Calculated properties

In the lab, unstrained BaO3Ti (tetragonal, P4mm) shows a smallest direct gap of 3.05 eV (single crystal, 298 K, from k^2 extrapolation, optical absorption edge). When tetragonal BaO<sub>3</sub>Ti (under uniaxial strain of +2.4% in the [110] direction, other dimensions fixed) is calculated with HSEsol, the computed minimum direct energy gap is 3.465 eV.